ωB97M-V//r²SCAN+rVV10 gives the ligand transfer F* + SiHCl(CH3)2 → Cl* + SiHF(CH3)2, which hands Cl to a top Zn atom (originally bonded to 5 F) on ZnF2(110) (in-plane supercell area: 1.65 nm2) (remark: not checked against measurements) an energy of the most strongly bound state found (relative to the separated reactants) of -1.76 eV and a reaction energy (from the most strongly bound state found to the separated products) of 1.10 eV.

rev-vdW-DF2//r²SCAN+rVV10 gives the ligand transfer F* + SiCl2(CH3)2 → Cl* + SiFCl(CH3)2, which hands Cl to a top Ga atom (originally bonded to 5 F) on GaF3(01-12) at its fivefold site (2.01 nm² cell) (remark: not checked against measurements) an energy of the most strongly bound state found (relative to the separated reactants) of -1.77 eV.

ωB97M-V//r²SCAN+rVV10 gives the ligand transfer F* + CCl4 → Cl* + CFCl3, which hands Cl to a top Hf atom (originally bonded to 6 F) on HfF4(100) (in-plane supercell area: 1.52 nm2) (remark: not checked against measurements) an energy of the most strongly bound state found (relative to the separated reactants) of -0.60 eV and a reaction energy (from the most strongly bound state found to the separated products) of 0.61 eV.

HSE06-D3(BJ)//r²SCAN+rVV10 predicts that the ligand transfer F* + SiI(CH3)3 → I* + SiF(CH3)3, which hands I to a top Zn atom (originally bonded to 4 F and 1 O) on fluorinated wurtzite ZnO(10-10), with 11.9 F per nm² (1.34 nm² cell) (remark: not checked against measurements; the surface is metastable, as it has a lower form) has an energy of the most strongly bound state found (relative to the separated reactants) of -2.14 eV and a reaction energy (from the most strongly bound state found to the separated products) of 0.76 eV.

rev-vdW-DF2//r²SCAN+rVV10 gives the ligand transfer F* + B(CH3)3 → CH3* + BF(CH3)2, which hands CH3 to a top Al atom (originally bonded to 5 F) on alpha-AlF3(11-20) (in-plane supercell area: 1.39 nm2) (remark: not checked against measurements) an energy of the most strongly bound state found (relative to the separated reactants) of -0.79 eV and a reaction energy (from the most strongly bound state found to the separated products) of 0.97 eV.